Computed values

BEEF-vdW predicts that a substitutional Ag impurity at the Ru site (Ag(Ru)) in RuPt (#166) (1 in 16) has an electronic DOS in a window of about ±0.4 eV centered on the Fermi energy of 1.268 states/eV per atom.
r²SCAN predicts that a neutral In-on-Pd antisite in Zr2PtPdCu2In2 (P-4m2) (32-atom cell) has an electronic DOS in a window of about ±0.4 eV centered on the Fermi energy of 0.295 states/eV per atom.
HSE06 predicts that vanadium on a lattice site in Al (#139) (1 in 36) has an electronic DOS in a window of about ±0.4 eV centered on the Fermi energy of 0.362 states/eV per atom.
LDA gives a substitutional S impurity at the O site (S(O)) in double perovskite Ba₂LiOsO₆ (16.7% S) an electronic DOS in a window of about ±0.4 eV centered on the Fermi energy of 0.522 states/eV per atom.
r²SCAN gives a neutral O vacancy in Sr2TiGaO6 (Fm-3m) (30-atom cell) (remark: doubtful: the average over energy may be far from the value at the Fermi level itself, and can even change the other way) an electronic DOS in a window of about ±0.4 eV centered on the Fermi energy of 0.404 states/eV per atom.
PBEsol gives a neutral Sn monovacancy (V(Sn)) in Ti₂TaSn (#131) (32-atom cell) an electronic DOS in a window of about ±0.4 eV centered on the Fermi energy of 1.438 states/eV per atom.
PBEsol predicts that Fe substituting for Co in YCo2SiP (I4mm) (1 in 10) has an electronic DOS in a window of about ±0.4 eV centered on the Fermi energy of 0.666 states/eV per atom, a spin polarisation in the vicinity of the Fermi level of 5.27 %, a total magnetic moment per cell of 1.179 μB and a maximum spin magnetic moment on a single atom of 0.202 μB.
LDA gives Na substituting for Fe in FeSi2 (P4/mmm) (25% Na) an electronic DOS in a window of about ±0.4 eV centered on the Fermi energy of 0.472 states/eV per atom, a spin polarisation in the vicinity of the Fermi level of 9.17 %, a total magnetic moment per cell of 0.892 μB and a maximum spin magnetic moment on a single atom of 0.427 μB.
MS-PBEl predicts that L10 NiFe (#123) has an electronic DOS in a window of about ±0.4 eV centered on the Fermi energy of 0.618 states/eV per atom, a spin polarisation in the vicinity of the Fermi level of -43.50 % and a maximum spin magnetic moment on a single atom of 2.738 μB. Measurements on Fe0.5Ni0.5 (alloy, Fm-3m) find an ordered moment of 2.6 μB (for Fe, neutron diffraction and magnetometry).
r²SCAN gives a substitutional Co impurity at the Fe site (Co(Fe)) in L12 Fe₃Ge (1 in 24) an electronic DOS in a window of about ±0.4 eV centered on the Fermi energy of 0.463 states/eV per atom, a spin polarisation in the vicinity of the Fermi level of -13.27 %, a total magnetic moment per cell of 62.4 μB and a maximum spin magnetic moment on a single atom of 2.778 μB.
WC gives Nb₅W (#12) an electronic DOS in a window of about ±0.4 eV centered on the Fermi energy of 1.182 states/eV per atom.
HSE06 gives a neutral Si monovacancy (V(Si)) in TaWSi (#62) (24-atom cell) an electronic DOS in a window of about ±0.4 eV centered on the Fermi energy of 0.427 states/eV per atom.